First-principles data

With DFT (PBEsol), we obtain for CsS [P-62m] a computed bandgap of 1.50 eV.